Q: What does ωB97M-V/SMD//B3LYP-D4 give for the aqueous oxidation of the Si-H bond of Si(SiH3)2F-H (a cluster model of silicon) by peracetic acid with HF (3 further explicit waters, etchant at 1 mol/L, its parts already together, multistep oxidation) (remark: this method missed its lab check)?
A: The activation free energy at 25 °C (largest rise from the reactants or any earlier minimum) is 99.1 kJ/mol and the log10(k_Eyring/s⁻¹) per bond at 25 °C with 1 mol/L pre-associated etchant is -4.6.

Q: What does binary-encounter-Bethe (BEB) theory on G0W0 levels//ωB97X-D3(BJ) give for gaseous AlMe2Br (name: bromodimethylaluminium) (remark: not checked against measurements)?
A: The total ionization cross section at an incident electron energy of 100 eV is 13.0 Å², the total ionization cross section at an incident electron energy of 200 eV is 9.84 Å², the total ionization cross section at an incident electron energy of 500 eV is 5.54 Å² and the total ionization cross section at an incident electron energy of 1000 eV is 3.30 Å².

Task: estimate the r²SCAN result for an O atom (bonded to 4 In; 3.40 Å from the defect) at two interstitial H from a split H2 (charge 0; as one H on metal and a hydroxyl; the metals nearest to either H are In at 1.8 Å, Zn at 2.3 Å, In at 2.6 Å, In at 2.8 Å and In at 3.2 Å) in amorphous In-Zn-O with In:Zn = 5:1 (remark: not checked against measurements; a learned potential made the glass; with the core hole its sign may differ).
Answer: initial-state contribution to the O 1s binding energy shift from the average over O atoms in the defect-free film 0.18 eV and initial-state O 1s core-level binding energy shift relative to the same atom in the defect-free structure 0.09 eV

Task: estimate the TASK on r²SCAN geometries result for Br-substituted In2O3 (Ia-3, 4.17% of the O sublattice, dopant concentration 1.9×10²¹ cm⁻³) (periodic neutral impurities, r2SCAN lattice of the undoped host, spin-orbit coupling neglected) (remark: the same calculation in HSE06 missed its lab check).
Answer: Fermi level position above the VBM 4.202 eV, blue shift of the absorption edge 1.567 eV, electron effective mass from the plasma frequency 0.464 m_e and bare plasma energy 2.38 eV

Task: estimate the HSE06 (partly with r²SCAN force constants) + T-matrix and Boltzmann transport result for Y on Si's site in 3C-SiC [F-43m] (neutral, 1 unpaired electron) (remark: the same calculation in r2SCAN missed its lab check; leaves out scattering by the defect's spin or reorientation; may not be converged in the phonon mesh; from a small supercell, whose images affect the defect strongly).
Answer: k_L (300 K, defect conc. 1e17 cm⁻³) 536 W m⁻¹ K⁻¹, phonon heat conductivity for 1 × 10¹⁸ defects per cubic centimetre at 300 K 502 W m⁻¹ K⁻¹, phonon thermal conductivity at 300 K and a defect density of 1 × 10¹⁹ cm⁻³ 384 W m⁻¹ K⁻¹ and κ_latt(300 K) at a defect concentration of 1×10²⁰ cm⁻³ 189 W m⁻¹ K⁻¹

Task: estimate the r²SCAN+rVV10 result for tetragonal P42/nmc HfO2 with Y substituting 6.25% of the cation sites and charge-compensating vacancies on 1.56% of the O sites (polar-phase (001) in-plane lattice, ε_∥ = +2%, this phase in its lowest-energy epitaxial orientation, single quasirandom Hf30Y2O63 supercell) (remark: this method missed its lab check; the tetragonal cell is distorted, and is tetragonal only on average).
Answer: relative energy with respect to the ferroelectric Pca2_1 film 20.9 meV per formula unit

Task: estimate the r²SCAN+rVV10 result for polar orthorhombic ZrO2 (space group 29) with cation-site Zn at 3.12% and compensating O vacancies on 1.56% of the O sublattice ((001) layer, +2% biaxial strain, one quasi-random Zr31ZnO63 structure, lowest polarization-inversion path found with no constraint on the path, 32 formula units).
Answer: volume per cation site at the transition state 35.00 Å^3 and calculated band gap (at the transition state) 4.07 eV

Q: What does HSE06 ΔSCF give for an O atom (bonded to 3 Zr at 2.07 to 2.19 Å; 1.6 Å from the defect's centre; 2.6 Å into the amorphous ZrO2 from the interface) at an O vacancy (charge +2; 4.1 Å into the amorphous ZrO2 from the interface) in a stack of amorphous ZrO2 on amorphous Al2O3 (remark: atoms' shifts narrowly missed their lab check; one small model of the interface; includes a wider rearrangement of the stack)?
A: The O 1s core-level shift with respect to the mean binding energy in the interior of a-ZrO2 without the defect is 0.63 eV.